Relaxed structures from a DFT study of the reaction Ge-Se + H2 → Ge-H + H-Se of one molecule with one Ge-Se bond in amorphous GeSe

They can include metastable forms, forms that only their symmetry keeps from distorting, and reference structures, such as a clean host or a free molecule. Many lattices were held, and may come from another functional. Learned potentials proposed many of the starting structures, and made any amorphous part.

A cell of the film with the gas or its products, at a minimum along the reaction's path (52 Ge, 2 H and 52 Se atoms), relaxed in r2SCAN+rVV10:
106
Lattice="14.0335 0.3894 -0.0384 0.3853 14.0946 -0.0545 -0.0326 -0.0548 14.224" pbc="T T T"
Ge 6.061 0.756 -0.009
Ge 6.937 4.544 -0.002
Ge 8.62 1.075 0.11
Se 0.372 7.639 0.07
Se 12.119 5.173 0.189
Ge 0.38 5.321 0.384
H 13.924 13.3 0.584
Ge 4.14 8.003 0.969
Se 8.32 11.875 1.082
H 13.384 13.264 1.097
Ge 2.987 2.232 1.229
Se 8.789 5.876 1.159
Ge 4.279 11.907 1.172
Se 6.552 8.292 1.453
Ge 10.426 11.036 1.889
Ge 6.395 10.674 2.04
Se 4.862 0.805 2.192
Se 12.951 1.815 2.207
Se 14.248 10.824 2.177
Se 4.932 4.649 2.447
Se 8.183 2.024 2.461
Se 1.224 4.673 2.502
Ge 0.537 8.132 2.457
Ge 9.354 4.107 2.582
Ge 2.901 7.798 3.041
Se 10.436 8.917 3.003
Ge 1.295 1.354 3.066
Se 11.288 12.78 3.214
Ge 11.703 3.541 3.276
Se 2.041 13.129 3.376
Ge 5.894 2.682 3.67
Se 3.552 9.987 3.718
Ge 7.688 7.89 3.775
Ge 13.312 5.33 3.897
Ge 12.974 11.313 4.174
Ge 3.839 5.867 4.262
Se 7.201 10.429 4.369
Ge 13.344 7.748 4.461
Se 8.417 4.864 4.658
Se 11.26 2.186 5.164
Ge 11.553 9.401 5.19
Ge 0.718 12.435 5.26
Se 5.643 7.126 5.375
Ge 1.205 1.78 5.487
Ge 5.09 9.554 5.502
Se 7.109 14.162 5.49
Se 0.202 4.01 5.977
Ge 9.37 3.23 6.095
Se 1.136 7.508 6.069
Se 3.388 1.767 6.361
Ge 2.334 5.387 6.376
Se 2.161 11.059 6.558
Ge 9.648 11.395 6.596
Se 13.9 0.608 6.718
Ge 8.077 1.292 6.996
Ge 5.782 12.674 6.992
Se 10.426 13.912 7.048
Se 8.762 7.949 7.054
Se 6.428 4.806 7.807
Se 10.317 4.447 7.924
Ge 4.391 9.019 7.97
Ge 8.483 5.89 8.231
Se 7.7 11.502 8.246
Ge 6.977 9.146 8.304
Se 13.258 10.801 8.264
Ge 2.576 12.429 8.488
Ge 2.852 0.995 8.699
Ge 3.576 5.934 8.836
Ge 10.965 11.115 8.769
Se 5.59 14.096 9.111
Ge 7.1 1.503 9.293
Se 0.419 3.412 9.289
Ge 10.732 13.502 9.423
Se 4.165 10.845 9.553
Ge 0.507 11.842 9.808
Se 3.785 3.641 9.857
Ge 6.16 3.736 10.005
Se 1.511 6.834 10.173
Ge 12.955 14.097 10.244
Se 5.314 7.183 10.524
Ge 8.168 8.766 10.458
Se 8.753 6.33 10.614
Se 10.453 9.566 10.568
Ge 13.502 2.214 10.694
Se 8.655 0.486 10.788
Ge 0.24 5.031 11.064
Se 11.409 3.3 11.342
Ge 6.634 5.523 11.759
Ge 11.838 5.717 11.903
Ge 3.297 7.991 11.868
Se 0.918 10.82 11.931
Ge 3.432 0.179 12.085
Ge 12.528 11.525 12.068
Se 7.546 9.418 12.592
Ge 9.357 11.15 12.555
Se 12.269 13.957 12.556
Se 4.809 2.183 12.775
Se 1.615 3.987 12.946
Se 8.508 3.069 13.027
Ge 0.204 1.908 13.1
Se 5.501 12.73 13.224
Se 3.912 6.248 13.587
Ge 11.843 2.538 13.91
Se 1.75 0.283 14.042
Se 3.556 9.921 14.032
Se 11.351 10.256 14.013

A cell of the film with the gas or its products, at a minimum along the reaction's path (52 Ge, 2 H and 52 Se atoms), relaxed in r2SCAN+rVV10:
106
Lattice="14.0335 0.3894 -0.0384 0.3853 14.0946 -0.0545 -0.0326 -0.0548 14.224" pbc="T T T"
Se 0.377 7.602 0.086
Se 12.15 5.112 0.172
Ge 0.401 5.278 0.379
H 11.144 13.855 0.533
Ge 4.152 7.995 0.953
Se 8.843 5.854 1.089
Se 8.398 11.871 1.137
H 11.579 13.726 1.131
Ge 2.958 2.161 1.236
Ge 4.305 11.894 1.155
Se 6.567 8.288 1.427
Ge 10.501 10.997 1.945
Ge 6.431 10.67 2.016
Se 4.882 0.777 2.163
Se 13.004 1.726 2.182
Se 8.213 2.005 2.335
Se 14.292 10.784 2.26
Se 4.96 4.636 2.406
Ge 9.399 4.077 2.51
Se 1.276 4.623 2.483
Ge 0.576 8.075 2.465
Ge 2.946 7.767 3.042
Se 10.504 8.843 2.965
Ge 1.307 1.286 3.092
Ge 11.745 3.476 3.212
Se 2.035 13.059 3.37
Se 11.298 12.637 3.462
Ge 5.957 2.669 3.597
Ge 7.724 7.893 3.747
Se 3.591 9.951 3.736
Ge 13.359 5.247 3.868
Ge 3.897 5.839 4.253
Se 7.243 10.427 4.338
Ge 13.041 11.184 4.299
Ge 13.383 7.655 4.45
Se 8.439 4.84 4.578
Se 11.262 2.163 5.122
Ge 11.583 9.265 5.202
Ge 0.776 12.362 5.305
Se 5.699 7.107 5.367
Ge 1.216 1.711 5.51
Ge 5.154 9.537 5.511
Se 7.098 14.184 5.473
Se 0.251 3.958 5.958
Ge 9.39 3.241 6.056
Se 1.173 7.453 6.056
Se 3.383 1.649 6.405
Ge 2.392 5.344 6.374
Se 2.318 11.08 6.582
Ge 9.658 11.362 6.573
Se 13.875 0.547 6.71
Ge 8.085 1.307 6.969
Ge 5.82 12.681 6.998
Se 10.415 13.899 6.969
Se 8.806 8.013 7.052
Se 10.365 4.498 7.847
Se 6.48 4.857 7.804
Ge 4.504 9.025 8.028
Ge 8.538 5.942 8.207
Se 13.31 10.807 8.151
Se 7.767 11.559 8.269
Ge 7.08 9.211 8.38
Ge 2.59 12.376 8.585
Ge 11.038 11.12 8.715
Ge 2.845 0.91 8.757
Ge 3.614 5.976 8.836
Se 5.619 14.097 9.125
Ge 7.121 1.529 9.277
Se 0.461 3.472 9.267
Ge 10.786 13.515 9.327
Se 4.221 10.846 9.623
Se 3.842 3.697 9.838
Ge 0.468 11.795 9.806
Ge 6.214 3.793 10.002
Ge 13.024 14.112 10.108
Se 1.541 6.857 10.174
Se 5.363 7.276 10.522
Ge 8.358 8.858 10.519
Ge 13.57 2.221 10.624
Se 8.844 6.392 10.585
Se 10.637 9.689 10.613
Se 8.681 0.433 10.72
Ge 0.278 5.05 11.067
Se 11.457 3.287 11.299
Ge 6.699 5.619 11.733
Ge 11.874 5.707 11.918
Ge 3.315 8.03 11.865
Se 0.647 10.675 11.893
Ge 3.409 0.059 12.066
Se 12.189 13.946 12.352
Ge 9.46 11.299 12.643
Se 4.718 2.112 12.711
Se 7.804 9.395 12.704
Se 8.455 3.106 12.878
Se 1.65 3.96 12.938
Ge 0.233 1.893 13.046
Se 5.531 12.667 13.215
Se 3.929 6.256 13.551
Ge 13.523 12.273 13.675
Ge 11.843 2.446 13.79
Se 1.7 0.211 14.02
Se 3.508 9.917 14.037
Se 11.486 10.481 14.038
Ge 5.982 0.69 14.158
Ge 8.515 1.062 14.165
Ge 6.926 4.534 14.162

A cell of the film with the gas or its products, at a minimum along the reaction's path (52 Ge, 2 H and 52 Se atoms), relaxed in r2SCAN+rVV10:
106
Lattice="14.0335 0.3894 -0.0384 0.3853 14.0946 -0.0545 -0.0326 -0.0548 14.224" pbc="T T T"
Ge 6.056 0.757 -0.001
Ge 8.621 1.172 0.063
Ge 6.911 4.657 0.076
Se 0.236 7.606 0.067
Se 12.051 5.034 0.23
Ge 0.298 5.303 0.416
Ge 4.164 7.97 0.941
Ge 4.202 11.893 1.104
Ge 3.083 2.309 1.227
Se 8.22 11.993 1.172
Se 8.767 5.92 1.321
Se 6.573 8.349 1.371
Ge 10.266 10.931 1.892
Ge 6.327 10.72 2.019
Se 4.864 0.774 2.206
Se 14.203 10.898 2.151
Se 12.923 1.82 2.335
Ge 0.51 8.2 2.433
Se 8.188 2.025 2.461
Se 4.873 4.591 2.495
Se 1.165 4.698 2.531
Ge 9.315 4.112 2.706
Ge 1.33 1.448 3.044
Ge 2.881 7.786 2.985
Se 11.231 12.765 3.052
Se 10.377 8.934 3.222
Se 2.031 13.213 3.321
Ge 11.677 3.586 3.391
Ge 5.91 2.625 3.723
Ge 7.679 7.891 3.717
Se 3.515 9.972 3.654
Ge 13.286 5.411 3.964
Ge 12.907 11.4 4.125
Ge 3.782 5.874 4.268
Se 7.123 10.45 4.347
Ge 13.366 7.859 4.5
Se 8.316 4.813 4.772
Ge 0.665 12.518 5.164
Se 11.277 2.268 5.314
Ge 11.599 9.523 5.323
Se 5.595 7.106 5.365
Ge 5.046 9.531 5.444
Ge 1.254 1.873 5.465
Se 6.963 0.201 5.673
Se 0.214 4.073 6.026
Se 1.175 7.572 6.09
Se 3.452 1.958 6.309
Ge 9.418 3.337 6.277
Ge 2.337 5.437 6.398
Se 2.121 11.108 6.401
Se 13.964 0.681 6.682
Ge 9.717 11.565 6.663
Ge 5.822 12.822 6.989
Se 8.718 8.022 7.05
Ge 8.207 1.395 7.244
Se 10.579 14.044 7.381
Se 6.457 4.854 7.923
Ge 4.379 9.138 7.929
Se 10.394 4.693 7.986
Se 7.705 11.594 8.22
Ge 2.593 12.623 8.197
Ge 8.475 6.019 8.321
Ge 6.962 9.254 8.265
Se 13.268 10.787 8.26
Ge 2.918 1.124 8.623
Ge 10.983 11.109 8.837
Ge 3.522 5.969 8.875
Se 5.23 0.137 9.179
Se 4.269 11.118 9.295
Se 0.346 3.194 9.36
Ge 7.137 1.59 9.505
Ge 0.622 11.945 9.582
Ge 10.707 13.41 9.725
Se 3.776 3.703 9.929
Se 1.359 6.738 10.134
Ge 6.149 3.858 10.156
Ge 8.122 8.949 10.445
Ge 13.004 13.92 10.462
Se 5.216 7.329 10.569
Se 10.469 9.571 10.64
Se 8.669 6.497 10.702
Ge 13.401 2.102 10.858
Se 8.443 0.198 10.994
Ge 0.116 4.923 11.029
Se 11.285 3.121 11.398
Se 1.517 11.008 11.532
Ge 11.698 5.536 11.915
Ge 6.54 5.725 11.866
Ge 3.134 7.948 11.91
Ge 3.391 0.231 12.083
Ge 13.33 10.71 12.321
Se 7.343 9.819 12.425
Ge 9.445 11.192 12.612
Se 12.625 13.281 12.824
Se 4.769 2.227 12.852
Se 8.444 3.201 13.049
Se 1.54 3.987 12.97
Ge 0.199 1.929 13.197
Se 5.447 12.767 13.192
H 14.038 13.522 13.226
Se 3.846 6.181 13.597
H 13.928 10.635 13.783
Se 3.518 9.86 13.98
Se 1.744 0.303 14.083
Ge 11.852 2.455 14.091
Se 10.923 9.86 14.118

A cell of the film after the reaction (52 Ge, 2 H and 52 Se atoms), relaxed in r2SCAN+rVV10:
106
Lattice="14.0335 0.3894 -0.0384 0.3853 14.0946 -0.0545 -0.0326 -0.0548 14.224" pbc="T T T"
Ge 6.044 0.754 -0.01
Ge 8.604 1.178 0.054
Ge 6.9 4.657 0.051
Se 0.211 7.607 0.102
Se 12.052 5.018 0.232
Ge 0.293 5.301 0.434
Ge 4.121 7.976 0.949
Ge 4.195 11.905 1.112
Ge 3.059 2.276 1.171
Se 8.214 11.969 1.18
Se 8.758 5.923 1.281
Se 6.529 8.331 1.411
Ge 10.278 10.953 1.94
Ge 6.298 10.702 2.036
Se 4.849 0.778 2.195
Se 14.138 10.891 2.182
Se 12.898 1.826 2.319
Se 8.169 2.038 2.444
Se 4.882 4.624 2.478
Se 1.161 4.692 2.547
Ge 0.475 8.2 2.468
Ge 9.298 4.126 2.678
Ge 1.315 1.445 3.02
Ge 2.851 7.79 3.003
Se 11.198 12.778 3.145
Se 10.377 8.933 3.229
Se 1.954 13.199 3.271
Ge 11.658 3.601 3.366
Ge 5.885 2.645 3.699
Se 3.513 9.975 3.655
Ge 7.649 7.897 3.757
Ge 13.274 5.409 3.966
Ge 12.882 11.392 4.184
Ge 3.782 5.876 4.265
Se 7.117 10.455 4.362
Ge 13.347 7.847 4.533
Se 8.309 4.828 4.749
Ge 0.657 12.516 5.168
Se 11.263 2.273 5.282
Ge 1.241 1.872 5.444
Se 5.58 7.121 5.384
Ge 11.57 9.501 5.353
Ge 5.03 9.547 5.461
Se 6.954 0.219 5.665
Se 0.198 4.059 6.023
Se 1.169 7.558 6.106
Se 3.447 1.958 6.274
Ge 9.416 3.354 6.251
Ge 2.333 5.415 6.397
Se 2.14 11.127 6.394
Se 13.959 0.688 6.674
Ge 9.737 11.553 6.68
Se 8.722 8.044 7.046
Ge 5.849 12.827 7.007
Ge 8.213 1.411 7.221
Se 10.581 14.054 7.341
Se 10.409 4.711 7.949
Se 6.476 4.858 7.905
Ge 4.393 9.158 7.957
Se 7.729 11.608 8.243
Ge 2.603 12.651 8.183
Ge 8.49 6.032 8.301
Ge 6.979 9.272 8.295
Se 13.304 10.765 8.314
Ge 2.929 1.152 8.601
Ge 3.53 5.978 8.873
Ge 11.014 11.12 8.856
Se 5.242 0.166 9.172
Se 4.279 11.15 9.299
Se 0.387 3.243 9.368
Ge 7.157 1.607 9.487
Ge 0.642 11.984 9.573
Ge 10.729 13.444 9.681
Se 3.802 3.715 9.928
Ge 6.176 3.873 10.142
Se 1.383 6.764 10.158
Ge 13.017 13.965 10.411
Se 5.239 7.325 10.539
Ge 8.168 8.964 10.464
Se 8.701 6.506 10.68
Se 10.484 9.634 10.684
Ge 13.418 2.137 10.834
Se 8.843 14.284 10.909
Ge 0.139 4.948 11.056
Se 11.297 3.143 11.363
Se 1.553 11.159 11.569
Ge 6.57 5.738 11.846
Ge 11.71 5.542 11.917
Ge 3.169 7.995 11.88
Ge 3.386 0.2 12.076
Ge 13.4 10.754 12.355
Se 7.341 9.719 12.477
Ge 9.319 11.243 12.731
H 11.292 13.289 12.743
Se 4.754 2.217 12.844
Se 12.78 13.316 12.8
Se 8.432 3.191 13.023
Se 1.547 3.988 12.995
Ge 0.206 1.914 13.181
Se 5.455 12.747 13.195
Se 3.839 6.224 13.563
H 14.025 10.668 13.806
Se 3.491 9.878 14
Se 1.737 0.281 14.072
Ge 11.883 2.442 14.098
Se 10.984 10.006 14.128

A cell of the film after the gas was taken out (52 Ge and 52 Se atoms), relaxed in r2SCAN+rVV10:
104
Lattice="14.0335 0.3894 -0.0384 0.3853 14.0946 -0.0545 -0.0326 -0.0548 14.224" pbc="T T T"
Ge 8.644 1.127 0.033
Ge 6.951 4.575 0.037
Se 0.383 7.634 -0.007
Se 12.108 5.178 0.18
Ge 0.373 5.32 0.35
Ge 4.198 8.001 0.915
Se 8.338 11.902 1.016
Ge 4.29 11.886 1.121
Ge 3.03 2.239 1.208
Se 8.806 5.87 1.235
Se 6.611 8.307 1.39
Ge 10.417 11.024 1.822
Ge 6.434 10.692 1.987
Se 14.276 10.902 2.058
Se 4.886 0.786 2.174
Se 12.976 1.774 2.255
Se 8.194 2.01 2.421
Se 4.932 4.627 2.45
Ge 0.576 8.198 2.36
Se 1.218 4.686 2.473
Ge 9.366 4.076 2.63
Ge 2.933 7.824 2.972
Se 10.428 8.946 3.001
Ge 1.34 1.387 3.066
Se 11.331 12.804 3.059
Ge 11.722 3.522 3.312
Se 2.11 13.167 3.39
Ge 5.919 2.656 3.67
Ge 7.709 7.89 3.731
Se 3.555 10.007 3.681
Ge 13.315 5.365 3.873
Ge 13.011 11.374 4.07
Ge 3.836 5.89 4.221
Se 7.208 10.436 4.327
Ge 13.382 7.816 4.385
Se 8.384 4.806 4.698
Ge 11.611 9.482 5.148
Se 11.277 2.199 5.228
Ge 0.743 12.47 5.235
Se 5.647 7.122 5.342
Ge 1.232 1.823 5.481
Ge 5.098 9.554 5.46
Se 7.24 14.211 5.566
Se 0.224 4.061 5.962
Se 1.162 7.553 6.009
Ge 9.402 3.255 6.18
Ge 2.347 5.429 6.326
Se 3.415 1.862 6.359
Se 2.131 11.073 6.569
Ge 9.655 11.532 6.585
Se 13.936 0.64 6.703
Se 8.746 7.952 7.042
Ge 5.788 12.748 6.961
Ge 8.143 1.332 7.152
Se 10.509 13.989 7.274
Se 10.366 4.548 7.949
Se 6.444 4.783 7.861
Ge 4.366 9.033 7.938
Ge 6.956 9.169 8.24
Se 13.194 10.877 8.188
Se 7.674 11.521 8.204
Ge 8.477 5.917 8.265
Ge 2.536 12.443 8.521
Ge 2.87 1.095 8.697
Ge 3.546 5.929 8.798
Ge 10.913 11.097 8.76
Se 5.569 14.131 9.109
Se 0.365 3.266 9.292
Ge 7.089 1.502 9.426
Se 4.131 10.826 9.547
Ge 10.687 13.403 9.646
Ge 0.462 11.773 9.848
Se 3.76 3.642 9.864
Ge 6.135 3.765 10.091
Se 1.444 6.754 10.103
Ge 8.089 8.789 10.423
Se 5.258 7.242 10.54
Se 10.444 9.457 10.492
Ge 12.921 13.975 10.518
Se 8.688 6.368 10.655
Ge 13.463 2.121 10.768
Se 8.445 0.205 10.929
Ge 0.194 4.946 11.023
Se 11.368 3.197 11.378
Ge 6.556 5.606 11.822
Ge 11.791 5.628 11.876
Ge 3.193 7.935 11.867
Se 0.784 10.535 11.875
Ge 3.411 0.212 12.098
Ge 12.454 11.474 12.137
Ge 9.511 11.081 12.435
Se 7.475 9.621 12.483
Se 4.792 2.209 12.794
Se 1.589 3.967 12.923
Se 12.558 13.863 12.904
Se 8.482 3.14 12.987
Ge 0.188 1.867 13.156
Se 5.499 12.756 13.18
Se 3.891 6.199 13.588
Ge 11.828 2.522 13.983
Se 3.597 9.899 13.953
Se 11.335 10.059 14.007
Se 1.759 0.266 14.084
Ge 6.047 0.709 14.194

A cell of the film with the gas or its products, at a minimum along the reaction's path (52 Ge, 2 H and 52 Se atoms), relaxed in r2SCAN+rVV10:
106
Lattice="14.0916 0.0484 0.2731 0.0524 14.2498 0.4409 0.2779 0.4466 14.1601" pbc="T T T"
Se 13.597 0.598 0.426
Se 2.909 1.518 0.444
Se 6.085 2.164 0.358
Ge 0.817 6.43 0.748
Ge 3.369 6.754 0.822
Ge 0.741 2.479 0.866
Se 8.648 13.605 1.022
Ge 8.083 3.396 1.202
H 8.368 6.043 1.419
Se 2.141 10.786 1.426
H 7.953 6.65 1.575
Se 11.42 3.403 1.731
Ge 8.82 1.145 2.068
Ge 3.381 8.888 2.276
Ge 4.57 1.565 2.455
Ge 8.568 11.689 2.565
Se 5.621 9.709 2.706
Se 3.531 5.18 2.826
Se 4.555 13.326 2.823
Ge 5.87 6.282 2.864
Ge 13.204 6.599 2.888
Se 12.749 8.934 2.985
Ge 11.01 1.497 3.147
Se 0.557 2.7 3.229
Se 0.818 13.214 3.202
Se 7.415 4.28 3.498
Se 9.04 8.062 3.499
Ge 11.525 4.901 3.555
Ge 13.321 0.693 3.772
Ge 6.636 12.855 3.856
Se 7.4 0.825 4.049
Se 10.411 12.553 4.088
Ge 9.286 5.791 4.174
Se 2.376 8.498 4.535
Se 0.267 5.955 4.708
Ge 5.846 9.247 5.039
Ge 3.166 6.137 5.227
Se 3.252 0.831 5.291
Se 5.743 6.763 5.321
Ge 12.165 8.957 5.317
Se 10.407 2.104 5.373
Ge 12.819 3.939 5.5
Ge 8.331 9.278 5.45
Ge 1.472 13.376 5.489
Ge 10.377 10.701 5.629
Se 13.904 10.479 6.05
Se 13.523 0.287 6.122
Ge 3.723 9.714 6.235
Se 6.322 12.213 6.18
Ge 9.202 14.12 6.172
Ge 9.114 5.806 6.614
Ge 1.781 2.306 6.865
Ge 13.15 7.21 6.937
Ge 2.657 11.843 7.058
Se 11.446 5.327 7.234
Ge 4.495 13.515 7.224
Se 8.872 8.037 7.409
Se 3.82 3.597 7.802
Ge 7.633 4.113 7.817
Se 10.669 11.677 7.812
Se 7.393 0.72 7.906
Se 4.134 8.437 8.177
Ge 12.953 10.936 8.17
Ge 2.124 6.924 8.332
Se 1.681 0.551 8.679
Se 11.058 0.546 8.791
Ge 1.102 11.311 8.939
Se 13.607 3.7 9.215
Se 12.597 8.898 9.396
Ge 5.127 14.528 9.448
Ge 9.556 3.919 9.465
Se 6.586 5.71 9.491
Ge 0.934 8.859 9.481
Ge 8.835 0.544 9.708
Ge 11.584 2.632 9.825
Se 5.376 12.062 9.884
Ge 3.019 3.83 9.994
Ge 1.055 2.273 10.176
Ge 8.78 9.706 10.374
Se 10.332 5.938 10.516
Se 2.746 6.074 10.612
Ge 8.265 7.175 10.646
Se 8.454 2.513 11.228
Ge 0.942 12.029 11.349
Se 4.592 2.715 11.441
Ge 6.606 4.226 11.562
Se 8.903 12.919 11.592
Ge 6.665 12.091 11.828
Ge 1.263 9.586 11.865
Se 13.003 13.219 12.091
Ge 13.689 1.183 12.206
Se 11.671 2.383 12.19
Se 10.631 9.525 12.166
Se 7.064 9.794 12.19
Se 2.623 13.35 12.347
Ge 12.198 7.494 12.353
Se 3.602 9.536 12.385
Se 7.643 6.719 12.994
Ge 9.586 5.051 13.28
Se 0.791 4.803 13.585
Ge 3.658 11.629 13.598
Ge 4.371 3.999 13.724
Se 13.984 8.718 13.939
Se 5.758 12.745 13.939
Ge 9.089 8.727 13.997
Se 10.993 6.81 14.426

A cell of the film after the reaction (52 Ge, 2 H and 52 Se atoms), relaxed in r2SCAN+rVV10:
106
Lattice="14.0916 0.0484 0.2731 0.0524 14.2498 0.4409 0.2779 0.4466 14.1601" pbc="T T T"
Se 6.098 2.058 0.267
Se 13.609 0.587 0.363
Se 2.901 1.486 0.384
Se 10.598 6.438 0.477
Ge 0.742 2.469 0.837
Ge 0.795 6.433 0.82
Ge 3.347 6.735 0.752
Se 8.738 13.657 0.896
Ge 7.949 3.342 1.266
Se 2.188 10.763 1.419
Se 11.536 3.355 1.643
Ge 8.857 1.129 2.005
Ge 3.438 8.854 2.21
Ge 4.579 1.511 2.373
Ge 8.661 11.682 2.382
H 8.538 6.253 2.581
Se 5.67 9.712 2.648
Se 3.552 5.156 2.749
Ge 5.973 6.027 2.712
Se 4.572 13.276 2.756
Ge 13.177 6.543 2.988
H 7.933 8.401 2.973
Ge 11.048 1.463 3.051
Se 12.757 8.89 3.086
Se 0.587 2.646 3.203
Se 0.789 13.128 3.173
Ge 11.471 4.799 3.529
Se 9.284 8.599 3.55
Se 7.174 3.936 3.566
Ge 13.334 0.647 3.725
Ge 6.677 12.764 3.737
Ge 9.116 5.57 3.845
Se 7.45 0.705 3.977
Se 10.455 12.516 4.045
Se 2.418 8.458 4.45
Se 0.22 5.915 4.817
Ge 5.871 9.246 4.984
Se 5.848 6.75 5.14
Se 3.217 0.781 5.199
Ge 3.278 6.13 5.156
Se 10.386 2.07 5.27
Ge 12.175 8.932 5.427
Ge 12.734 3.849 5.499
Ge 1.446 13.303 5.461
Ge 8.328 9.505 5.579
Ge 10.445 10.782 5.739
Se 13.5 0.233 6.076
Se 6.324 12.186 6.093
Ge 9.245 14.065 6.092
Ge 3.733 9.66 6.188
Se 13.98 10.347 6.166
Ge 8.885 5.829 6.336
Ge 1.76 2.271 6.787
Ge 13.003 7.07 7.008
Ge 2.69 11.806 7.041
Se 11.211 5.251 7.067
Ge 4.508 13.509 7.126
Se 8.856 7.99 7.348
Se 3.787 3.592 7.722
Se 7.397 0.74 7.809
Ge 7.565 4.14 7.801
Se 10.811 11.761 7.892
Se 4.151 8.283 8.052
Ge 2.069 6.88 8.336
Ge 13.038 10.908 8.278
Se 1.676 0.53 8.617
Se 11.05 0.595 8.741
Ge 5.063 0.321 8.896
Ge 1.2 11.271 8.984
Se 13.612 3.702 9.11
Ge 9.579 4.002 9.38
Se 6.589 5.75 9.509
Ge 8.815 0.582 9.633
Ge 0.968 8.825 9.557
Se 12.631 8.921 9.559
Ge 11.578 2.678 9.766
Se 5.318 12.112 9.832
Ge 3.023 3.795 9.932
Ge 1.044 2.265 10.097
Ge 8.822 9.649 10.405
Se 10.345 5.937 10.568
Se 2.766 6.028 10.585
Ge 8.288 7.149 10.722
Se 8.463 2.539 11.149
Se 4.607 2.66 11.359
Ge 0.955 12.029 11.369
Ge 6.597 4.206 11.525
Se 8.883 12.937 11.497
Ge 6.651 12.101 11.75
Ge 1.249 9.585 11.925
Se 13.004 13.236 12.015
Ge 13.674 1.203 12.146
Se 11.68 2.436 12.131
Se 7.021 9.801 12.108
Se 10.525 9.504 12.328
Se 3.604 9.555 12.375
Se 2.61 13.368 12.379
Ge 12.114 7.5 12.523
Se 7.608 6.703 13.089
Ge 9.55 5.051 13.503
Se 0.827 4.829 13.598
Ge 3.684 11.643 13.586
Ge 4.402 3.942 13.651
Se 5.792 12.749 13.889
Se 13.967 8.737 14.025
Ge 8.944 8.695 14.138

A cell of the film after the reaction (52 Ge, 2 H and 52 Se atoms), relaxed in r2SCAN+rVV10:
106
Lattice="14.1155 0.3093 -0.1191 0.3107 13.9028 0.3472 -0.1155 0.3459 13.9422" pbc="T T T"
Ge 13.041 8.083 0.314
Se 11.06 13.905 0.401
Ge 9.639 7.04 0.579
Se 0.555 10.758 0.739
Se 4.25 5.194 0.796
Se 11.779 6.039 0.798
Ge 10.864 2.242 0.922
Se 6.695 0.754 1.084
Se 1.053 7.082 1.272
Ge 5.365 11.6 1.401
Ge 13.202 2.313 1.719
Se 7.533 6.306 1.66
Ge 7.186 3.861 1.886
Se 9.585 8.964 1.98
Ge 3.932 9.627 1.989
Ge 9.959 12.182 2.006
Ge 1.762 13.334 2.134
Ge 11.912 9.233 2.177
Se 2.883 1.536 2.268
Ge 1.527 9.208 2.305
Se 0.26 3.974 2.439
Ge 9.343 2.992 2.676
Se 12.197 11.447 2.808
Ge 6.679 12.925 3.133
Se 4.859 7.797 3.245
Se 13.468 0.734 3.52
H 9.071 1.814 3.624
Ge 5.449 3.114 3.584
Ge 4.645 0.68 3.744
Se 3.15 11.886 3.792
Se 10.657 4.55 3.868
Se 12.604 7.965 4.209
Se 9.754 13.292 4.187
Ge 2.085 2.776 4.265
Se 3.703 4.602 4.261
H 11.183 13.555 4.491
Ge 0.56 8.953 4.632
Se 7.505 10.112 4.662
Ge 13.856 2.523 5.229
Se 7.073 3.534 5.289
Ge 5.618 8.727 5.286
Ge 11.285 3.049 5.703
Ge 10.79 9.295 5.664
Se 9.087 7.114 5.759
Se 2.046 7.545 5.825
Se 14.138 11.208 5.751
Se 3.675 1.267 5.949
Ge 2.256 11.73 5.971
Ge 7.67 1.035 6.078
Ge 6.716 6.953 6.664
Ge 4.006 10.093 6.674
Ge 7.646 10.905 6.891
Se -0.039 0.391 7.098
Ge 5.859 4.606 7.146
Se 12.112 4.979 7.169
Se 5.525 11.913 7.244
Se 9.412 12.509 7.265
Se 9.485 2.318 7.398
Se 2.225 4.766 7.648
Ge 9.969 6.032 7.735
Ge 2.715 13.547 7.701
Se 12.026 9.096 7.803
Ge 0.783 6.788 7.899
Ge 8.25 4.288 8.092
Se 6.444 0.691 8.302
Ge 8.25 9.377 8.756
Se 6.415 7.835 8.923
Ge 10.337 8.037 9.106
Ge 3.264 9.731 9.082
Ge 13.846 1.803 9.196
Se 1.101 10.935 9.45
Ge 8.444 13.04 9.396
Ge 12.223 3.826 9.574
Ge 5.479 2.771 9.794
Ge 1.928 4.083 9.866
Ge 11.945 12.41 10.046
Se 2.014 1.751 10.073
Se 2.369 7.698 10.07
Se 7.657 4.141 10.448
Se 13.98 5.243 10.623
Se 8.191 10.966 10.57
Se 4.562 11.112 10.588
Se 10.107 14.181 10.648
Se 13.622 13.956 11.085
Se 3.883 4.67 11.184
Ge 0.743 9.187 11.207
Ge 2.419 12.474 11.187
Ge 11.012 6.997 11.273
Se 5.557 0.889 11.398
Ge 12.495 9.005 11.805
Ge 8.601 2.741 12.244
Ge 5.73 9.506 12.24
Se 11.824 11.246 12.242
Se 8.953 7.887 12.297
Se 10.606 3.865 12.842
Ge 1.947 10.6 12.854
Ge 8.732 14.083 12.942
Ge 3.185 3.795 13.405
Ge 6.044 6.369 13.359
Ge 4.623 1.537 13.521
Se 6.713 3.869 13.465
Se 3.639 9.001 13.598
Se 0.08 1.739 13.754
Ge 0.636 4.176 13.793
Se 6.832 11.05 13.846
Se 3.605 13.302 14.117
